{"compound": "RhCo3", "space_group": "P4/mmm", "system": "(110) surface, 7.2 Å film", "method": "r2SCAN", "D(E) averaged from about 0.2 eV below to about 0.2 eV above E_F [states/eV per atom]": 0.872, "spin polarization near the Fermi level [%]": -72.01, "maximum spin magnetic moment on a single atom [μB]": 2.101}
{"compound": "TiV5Pd2", "space_group": "P-4m2", "system": "Mo substituting for Ti, 1 in 4", "method": "r²SCAN+SOC", "D(E) averaged from about 0.4 eV below to about 0.4 eV above E_F [states/eV per atom]": 1.188}
{"compound": "triclinic ordered CdS0.5Se0.5", "space_group": "P-1", "system": "arsenic-on-selenium substitution (site 2 of 2), on 1 of 9 sublattice sites", "method": "MS1", "calculated HOMO-LUMO gap [eV]": 0.000}
{"compound": "cubic InPt7", "space_group": "Fm-3m", "system": "cadmium-on-indium substitution, on 1 of 8 sublattice sites", "method": "PBEsol", "remark": "doubtful", "substitution energy [eV]": 0.48}
{"compound": "trigonal CdSb2", "space_group": "P-3m1", "system": "(0001)-oriented surface, 16.4 Å slab", "method": "HSE06", "remark": "doubtful: it includes the strain energy of another functional's geometry", "E_surf [J m-2]": 0.87}
{"compound": "Al2RhLa", "system": "thin film exposing the (001) face, around 11 Å in thickness, indices relative to the ordered structure's axes", "method": "PBEsol", "D(E) averaged from about 0.2 eV below to about 0.2 eV above E_F [states/eV per atom]": 0.648}
{"compound": "hexagonal Al2Ag3La", "space_group": "P6/mmm", "system": "zinc-on-aluminum substitution, on 1 of 12 sublattice sites", "method": "r²SCAN+D3(BJ)", "D(E) averaged from about 0.4 eV below to about 0.4 eV above E_F [states/eV per atom]": 0.524}
{"compound": "monoclinic SnTiHfS6", "space_group": "Cm", "system": "neutral fluorine at an interstitial site, supercell size: 27 atoms", "method": "HSE06+D3(BJ)", "remark": "doubtful: the run may have ended in a false, metastable or unconverged electronic or spin state", "calculated largest eigenvalue gap in the neighborhood of the Fermi level [eV]": 1.125, "calculated HOMO-LUMO gap [eV]": 0.000}